Formula, Case, Method, Remark, Binding energy to the surface (negative if bound) [eV]
CH₃ on Cp-precovered Ru(0001) (1.9 Cp/nm²), supercell area of 1.59 nm², rev-vdW-DF2, this method missed its lab check on clean surfaces, -2.32